compound, space group, system, theory, result
HfCrSi, Pnma, "Y substituting for Hf, 1 in 8", HSE06, electronic density of states near the Fermi level (within about 0.4 eV) 0.304 states/eV per atom
CsCl-type YIn, -, "neutral vacancy on the In sublattice, 32-atom supercell", HSE06, electronic density of states near the Fermi level (within about 0.4 eV) 0.459 states/eV per atom
tetragonal yttrium manganese aluminum carbide YMn2Al2C, P4/mmm, -, LDA, electronic density of states near the Fermi level (within about 0.4 eV) 0.598 states/eV per atom; spin polarisation of the electronic states near the Fermi level -10.98 %; largest single-site spin moment (m_max) 1.047 μ_B
Nb5Cr, Cmmm, -, v2-sregTM, electronic density of states near the Fermi level (within about 0.4 eV) 1.256 states/eV per atom
monoclinic Sc6BSe5, C2/m, "neutral Se self-interstitial, 36-atom supercell", HSE06, electronic density of states near the Fermi level (within about 0.4 eV) 0.308 states/eV per atom
YScAgCu, P4mm, -, HSE06, electronic density of states near the Fermi level (within about 0.4 eV) 0.584 states/eV per atom
hexagonal Nb4InSiC2, P-6m2, "neutral Nb antisite on the In site, 32-atom supercell", PBEsol, electronic density of states near the Fermi level (within about 0.4 eV) 0.450 states/eV per atom
trigonal hafnium tantalum carbide HfTa5C6, P-3m1, "Sc dopant on a Hf site, site fraction 1/4", HSE06, electronic density of states near the Fermi level (within about 0.4 eV) 0.251 states/eV per atom
PuTa2Rh9, P-3m1, -, PBEsol+SOC, electronic density of states near the Fermi level (within about 0.4 eV) 1.110 states/eV per atom; largest single-site spin moment (m_max) 3.409 μ_B; highest atom-resolved orbital moment mL in absolute value 2.948 μ_B
Rh4CuZnGa2, P4/mmm, -, r²SCAN, electronic density of states near the Fermi level (within about 0.4 eV) 0.587 states/eV per atom
MgIn12Sn3, P4/mmm, "neutral Sn-on-In antisite (site 4 of 5), 32-atom cell", LDA, electronic density of states near the Fermi level (within about 0.4 eV) 0.429 states/eV per atom
orthorhombic barium niobium oxide BaNb4O6, Cmmm, "Ta dopant on a Nb site (5-fold site), site fraction 1/12", HSE06, electronic density of states near the Fermi level (within about 0.4 eV) 0.159 states/eV per atom
tetragonal intermetallic Nb2CrPt9, P4/mmm, -, optPBE-vdW, electronic density of states near the Fermi level (within about 0.4 eV) 0.642 states/eV per atom; spin polarisation of the electronic states near the Fermi level 34.38 %; largest single-site spin moment (m_max) 3.346 μ_B
hexagonal gadolinium copper germanide GdCuGe, P6_3/mmc, "Si dopant on a Ge site, site fraction 1/8", r²SCAN, electronic density of states near the Fermi level (within about 0.4 eV) 0.297 states/eV per atom; spin polarisation of the electronic states near the Fermi level 44.91 %; total spin magnetic moment of the cell 56.58 μ_B; largest single-site spin moment (m_max) 6.818 μ_B
monoclinic Ba3Mg3Au6ZnCd2, C2, -, LDA, electronic density of states near the Fermi level (within about 0.4 eV) 0.465 states/eV per atom
cubic intermetallic V3Fe, Pm-3n, "Co dopant on a Fe site, site fraction 1/8", HSE06, electronic density of states near the Fermi level (within about 0.4 eV) 0.521 states/eV per atom
orthorhombic intermetallic Ta2Nb2W5, Immm, -, PBEsol, electronic density of states near the Fermi level (within about 0.4 eV) 0.632 states/eV per atom; alloy formation enthalpy from the I4/mmm parent compounds Nb4W5 and Ta4W5 -0.981 meV/atom
orthorhombic cobalt nickel silicide CoNiSi, Pnma, -, PBEsol, electronic density of states near the Fermi level (within about 0.4 eV) 0.788 states/eV per atom
Ag2Cu3, P42/m, "Cd substituting for Cu (next to 6 Ag and 6 Cu), 1 in 18", HSE06, electronic density of states near the Fermi level (within about 0.4 eV) 0.237 states/eV per atom
cubic intermetallic Pd7Ag, Fm-3m, -, MS1, electronic density of states near the Fermi level (within about 0.4 eV) 1.327 states/eV per atom
cubic hafnium zinc nitride Hf3Zn3N, Fd-3m, "Sb dopant on a Hf site, site fraction 1/12", PBEsol, electronic density of states near the Fermi level (within about 0.4 eV) 0.517 states/eV per atom
tetragonal intermetallic Sc2ZrIr9, P4/mmm, "neutral vacancy on the Ir sublattice (site 1 of 4), 24-atom supercell", r2SCAN+SOC, electronic density of states near the Fermi level (within about 0.4 eV) 0.873 states/eV per atom
triclinic Pt4SSe6Te, P1, "As dopant on a S site, site fraction 1/4", rVV10, electronic density of states near the Fermi level (within about 0.4 eV) 0.308 states/eV per atom
trigonal intermetallic BaMgAu, P31m, "neutral Mg self-interstitial, 27-atom supercell", HSE06, electronic density of states near the Fermi level (within about 0.4 eV) 0.527 states/eV per atom
hexagonal TaW3S2Se6, P-6m2, -, mBEEF, electronic density of states near the Fermi level (within about 0.4 eV) 0.166 states/eV per atom
rhombohedral intermetallic Nb2Cr3Co, R-3m, "neutral vacancy on the Nb sublattice, 24-atom supercell", HSE06, electronic density of states near the Fermi level (within about 0.4 eV) 0.781 states/eV per atom
tetragonal CaNiCN, P4/nmm, "O dopant on a N site, site fraction 1/8", SCAN, electronic density of states near the Fermi level (within about 0.4 eV) 0.293 states/eV per atom
monoclinic In4N3As, Cm, "Ge dopant on an In site (next to 4 N), site fraction 1/16", SG4, electronic density of states near the Fermi level (within about 0.4 eV) 0.115 states/eV per atom
tetragonal intermetallic Mg6LaIn2, P4/mmm, -, rMS-RPBEl, electronic density of states near the Fermi level (within about 0.4 eV) 0.408 states/eV per atom
tetragonal intermetallic TiCoAl5, P4/mmm, "neutral vacancy on the Ti sublattice, 28-atom supercell", LDA, electronic density of states near the Fermi level (within about 0.4 eV) 0.393 states/eV per atom
orthorhombic scandium platinum germanide ScPtGe, Pnma, "Au dopant on a Pt site, site fraction 1/8", r2SCAN+rVV10, electronic density of states near the Fermi level (within about 0.4 eV) 0.361 states/eV per atom
InSb-IV, Cmcm, "Zr dopant on an In site (site 2 of 2), site fraction 1/12", BEEF-vdW, electronic density of states near the Fermi level (within about 0.4 eV) 0.419 states/eV per atom